First-principles data

With r2SCAN+rVV10, we obtain for GeH4 adsorbate on a clean NiAl(110) substrate (coverage 1.08 per nm², intact) (remark: at best metastable, as a reacted form is lower in r2SCAN+rVV10) a minimum non-bonding separation of adsorbate H from surface Al of 3.05 angstrom and a largest change in Ge–H bond distance upon adsorption of 0.006 angstrom.